Calculated properties

HSE06 hybrid DFT predicts that a Si dangling bond (backed by three Si) with added SH near the interface of SiO2 on Si0.75Ge0.25(001) strained to Si (0.8 Å into the Si0.75Ge0.25 from interface 2) (remark: one site in one model; shallow levels aren't counted; a lower structure may be missing; its depth differs with its charge) has a stable charge across the gap of Si0.75Ge0.25 of 0.00 e. r2SCAN meta-GGA gives interstitial oxygen close to the interface of a HfO2/SiO2 bilayer on (001)-oriented Si0.75Ge0.25 biaxially strained to the Si lattice constant (0.0 Å into the Si0.75Ge0.25 from interface 1, the upper (001) face of Si0.75Ge0.25 against SiO2, bonded to 2 Si at charge 0, bonded to 2 Si at charge -2) (remark: one site in one model; shallow levels aren't counted; the defect moves or rebonds away from this site) a stable charge across the gap of Si0.75Ge0.25 of 0.00 e. r2SCAN meta-GGA gives N on Si's site with added H near the interface of pseudomorphic Si0.75Ge0.25 on Si(001) (3.1 Å into the Si0.75Ge0.25 from interface 1) (remark: one site in one model; shallow levels aren't counted) a stable charge across the gap of Si0.75Ge0.25 of 0.00 e.